First-principles data

We ran DFT (PBEsol) on Ag at the coincidence-site interface formed by Cu(111) and wurtzite-type AlN(0001) with Al termination (solute coverage 1 atom per 0.72 nm², 13:9 coincidence cell, 13.9° rotation, AlN strained -2.2% and -2.2%) (remark: not checked against measurements; an idealized interface, with no sites tried inside the AlN) and found that its segregation energy from a substitutional site in bulk Cu (negative if bound) (most stable site) is -0.26 eV.
We ran r2SCAN+rVV10 on rev-vdW-DF2 geometries on an ordered monolayer of the carboxylic acid C12H24O2 (R-COOH → RCOO* + H*, R = undecyl, H* on a surface anion) on clean (101) facet of anatase-phase TiO2 (2.58 molecules/nm², 1 per cell) (remark: not checked against measurements) and found that its reaction energy per molecule (from the uncoated surface and the gas, negative if favourable) is -2.27 eV.